LAK on r²SCAN geometries gives an O atom (bonded to 2 In and 1 Ga at 1.80 to 2.26 Å) in amorphous In-Ga-Zn oxide (In:Ga:Zn = 1:2:1) (defect-free, quenched sample 4) (remark: such values missed their lab check; a learned potential made the glass) a quadrupole coupling C_Q of ¹⁷O of 4.33 MHz.